Hf3Ti2C2N3 (R-3m), V_C^0 defect, 40-site supercell / r2SCAN+SOC / N(E) within ~0.4 eV of E_F 0.310 states/eV per atom
Y2CoNi3Ga4 (P-4m2), V_Ga^0 defect (site 1 of 3), 30-site supercell / PBEsol / N(E) within ~0.4 eV of E_F 0.669 states/eV per atom
Ti3Ir2Sn3 (P-62m) / SCAN / N(E) within ~0.4 eV of E_F 0.685 states/eV per atom
SrAlO3 (Pm-3m) / PBEsol+D3(BJ) / N(E) within ~0.4 eV of E_F 0.710 states/eV per atom / arithmetic mean of the Voigt and Reuss shear moduli 81.97 GPa / Hill-averaged Young's modulus 212.1 GPa / C11 303.8 GPa / C12 105.2 GPa / C44 72.07 GPa
Zr4InN2 (Cmcm), V_Zr^0 defect (3-fold site), 28-site supercell / HSE12s / N(E) within ~0.4 eV of E_F 0.325 states/eV per atom
La2RhNi8Al (Cmmm), V_La^0 defect, 36-site supercell / LDA / N(E) within ~0.4 eV of E_F 1.222 states/eV per atom
SrScAs (I4/mmm) / HSE06 / N(E) within ~0.4 eV of E_F 0.771 states/eV per atom
Zr6N (C2/m), P_N defect, 1 of 4 replaced / HISS / N(E) within ~0.4 eV of E_F 0.498 states/eV per atom
LaYBC2 (I4mm), V_La^0 defect, 25-site supercell / optB88-vdW / N(E) within ~0.4 eV of E_F 0.262 states/eV per atom
Ca2CoIn8 (P4/mmm), neutral In interstitial, 33-atom cell / r2SCAN / N(E) within ~0.4 eV of E_F 0.458 states/eV per atom
RhAl6Ge2 (P31m) / WC / N(E) within ~0.4 eV of E_F 0.246 states/eV per atom
Ni2Ge (dinickel germanide) (P6_3/mmc), Mn_Ni defect (11-fold site), 1 of 24 replaced / HSE06 / N(E) within ~0.4 eV of E_F 0.375 states/eV per atom / spin polarization ratio near the Fermi energy 1.28 % / M_tot per cell 4.161 Bohr magnetons / maximum atom-resolved spin moment 3.954 Bohr magnetons
MgLaPtGe2 (I-4m2) / HSE06 / N(E) within ~0.4 eV of E_F 0.204 states/eV per atom
A15 Nb3Te, Mg_Nb defect, 1 of 24 replaced / r2SCAN / N(E) within ~0.4 eV of E_F 0.532 states/eV per atom
TaV2Ga (P4/mmm) / optPBE-vdW / N(E) within ~0.4 eV of E_F 0.874 states/eV per atom
Ca3PdIn3Ge2 (P31m), neutral Ge vacancy, 27-atom cell / r2SCAN / N(E) within ~0.4 eV of E_F 0.306 states/eV per atom